Simulation summary

a-GaZnO (Ga:Zn = 2:1), Ga atom (bonded to 4 O; 3.30 Å from the defect) at an O vacancy holding one H (charge -1; as H on metal; the missing O was bonded to 2 Ga and 1 Zn; nearest metals Ga at 1.8 Å, Ga at 1.9 Å, Ga at 3.1 Å, Ga at 3.1 Å and Zn at 3.3 Å); LAK on r²SCAN geometries (remark: such values missed their lab check; a learned potential made the glass; metals trap two of the electrons); ⁷¹Ga C_Q: 29.7 MHz
(100) surface of silicon, initially bare with p(2×2) buckled dimers, after addition of 8.5 fluorine atoms per square nanometer, one impact of a neutral 25 eV Ar atom, incident along the normal, on a line that passes 0.78 Å from F 1.4 Å above the top and 0.24 Å from Si 0.1 Å below the top, slab at 0 K, depths below the host's highest atom, negative above it; r²SCAN molecular dynamics (remark: one trajectory, not a mean); rise in potential energy 68.4 fs into the simulation: 8.71 eV; rise in potential energy 109.2 fs into the simulation: 13.42 eV; rise in potential energy 151.1 fs into the simulation: 18.20 eV; rise in potential energy 235.1 fs into the simulation: 15.58 eV; rise in potential energy 277.1 fs into the simulation: 12.82 eV; rise in potential energy 319.1 fs into the simulation: 13.83 eV
a-InGaO (In:Ga = 1:1), O atom (bonded to 2 In and 2 Ga at 1.87 to 2.33 Å), defect-free, quenched sample 7; r2SCAN (remark: such values missed their lab check; a learned potential made the glass); nuclear quadrupole coupling constant C_Q of ¹⁷O: 3.62 MHz; asymmetry parameter of the nuclear quadrupole interaction: 0.89
HfN (space group Fm3̄m), unsupported (111) film with a thickness of 2.99 nm, made, 23 atomic layers, both faces Hf-terminated, 300 K, current along [1-21]; r2SCAN (remark: not checked against measurements; a slightly lower magnetic state may exist); bulk-normalized conductivity (CRTA, same τ as bulk): 0.326
non-crystalline In–Ga–Zn oxide with [In]:[Ga]:[Zn] = 5:1:6, Zn atom (bonded to 4 O at 1.91 to 1.97 Å), defect-free, quenched sample 5; HSE06 on r²SCAN geometries (remark: such values missed their lab check; a learned potential made the glass); ⁶⁷Zn C_Q: 13.4 MHz
a-InGaO (In:Ga = 1:5), O atom (bonded to 1 In and 3 Ga; 2.82 Å from the defect) at an O vacancy (charge 0; the missing O was bonded to 3 Ga; nearest metals Ga at 1.5 Å, Ga at 2.0 Å, Ga at 2.1 Å, In at 3.5 Å and Ga at 3.7 Å); HSE06 on r²SCAN geometries (remark: such values missed their lab check; a learned potential made the glass); nuclear quadrupole coupling constant C_Q of ¹⁷O: 4.46 MHz
non-crystalline In–Ga–Zn oxide with [In]:[Ga]:[Zn] = 1:3:2, O atom (neighbours Ga at 1.89 Å (which has 5 O), Zn at 1.99 Å (4 O), Zn at 1.99 Å (4 O), Zn at 2.00 Å (4 O)), defect-free, quenched sample 8, 1 eV broadening, energy scale calibrated to ZnO's measured peak; r²SCAN with a full core hole (remark: such values missed their lab check; a learned potential made the glass); O K-edge onset energy (σ = 0.25 Mb): 532.64 eV; intensity-weighted mean energy of the O K-edge absorption (528–548 eV): 538.86 eV; O K-edge absorption peak energy (single peak): 538.7 eV
GaN, Li-Si pair (Li_Ga–Si_Ga), charge 0, spin 1/2, about Cs symmetry, nucleus: N with 3 Ga at 1.94 Å, with the most spin; r²SCAN on HSE06 geometries; e²Qq/h (¹⁴N): 3.69 MHz; site spin magnetisation (Voronoi-cell integration): 0.716 electrons
Al(CH₃)₂Cl₂* dissociating to Al(CH₃)Cl₂* + CH₃* on Al/Cu-terminated η2 CuAl(001) in the b < c < a axis convention; RPBE//rev-vdW-DF2 (remark: this method puts whole depositions too far uphill); ΔE_rxn (species adsorbed separately): -0.50 eV
an O vacancy with 2 Al in place of 2 Hf beside it near the interface of amorphous HfO2 on amorphous InGaZnO4, 5.7 Å into the amorphous HfO2 from interface 1; TASK (remark: one site in one model; the glass itself may hold the carrier; the defect moves or rebonds away from this site; includes a wider rearrangement of the stack; the same calculation in HSE06 missed its lab check); Fermi level above the amorphous InGaZnO₄ VBM at which charge states +2 and 0 have equal formation energy: 0.50 eV
a-InGaO (In:Ga = 1:2), Ga atom (bonded to 5 O at 1.86 to 2.00 Å), defect-free, quenched sample 3; HSE06 on r²SCAN geometries (remark: such values missed their lab check; a learned potential made the glass); ⁷¹Ga C_Q: 10.9 MHz
Si-O bond rupture in the Si(CH₂SiH₃)(OH)₂-OSiH₃ model cluster by H₃PO₄-assisted water attack in aqueous solution, representing a low-k film or a silane monolayer, 3 further explicit waters, etchant at 1 mol/L, associative path; ωB97M-V/SMD//B3LYP-D4 (remark: this method missed its lab check); G(reactant complex) − G(separated reactants) at 25 °C: 17.8 kJ/mol; free energy of the adduct intermediate relative to the isolated reactants at 25 °C: 95.1 kJ/mol; free energy of the product complex with respect to the isolated reactants at 25 °C: 25.9 kJ/mol
a-InZnO (In:Zn = 1:3), 12 O atoms (those within 4 Å of the defect) at an O vacancy (charge 0; the missing O was bonded to 2 In and 2 Zn; nearest metals In at 1.5 Å, In at 2.0 Å, Zn at 2.5 Å, Zn at 2.9 Å and Zn at 3.0 Å); r2SCAN (remark: not checked against measurements; a learned potential made the glass; includes a lasting rearrangement of the glass); site-averaged initial-state O 1s CLBE shift relative to the same sites without the defect: 0.08 eV
Co/Si-terminated CoSi₂(110) with adsorbed CH₃CHNCH₃; rev-vdW-DF2 (remark: this method missed its lab check on binding energies); harmonic Gibbs free energy of adsorption at 10 Pa and 200 °C: -0.28 eV; harmonic Gibbs free energy of adsorption at 10 Pa and 300 °C: 0.00 eV; harmonic Gibbs free energy of adsorption at 10 Pa and 400 °C: 0.27 eV
clean a-Al₂O₃ surface, etch step CH3F(g) → CH3 (on 1 O) + F (on 1 Al), with the surface's O-Al and O-Al formed, and O-Al parted (CH3F breaking its C-F bond), 1.11 nm² cell; r²SCAN+rVV10 (remark: one patch of a glass that a learned potential made); Δμ⊥ per cell (initial surface → adsorbed products, outward positive): -0.29 e Å
Zr(NEtMe)4 adsorbed on chlorinated rutile TiO2(110), with 2.6 terminal Cl and 2.6 bridging Cl per nm², coverage 0.44 per nm², intact; r²SCAN+rVV10 (remark: the gap nearly closes, so it's sensitive to the cell and method); deformation energy of the surface: 0.71 eV; E(adsorbate in adsorbed geometry) − E(relaxed free adsorbate): 1.02 eV; interaction energy between the deformed adsorbate and the deformed surface: -3.46 eV; ΔEc,nl on adsorption (nonlocal dispersion term): -0.93 eV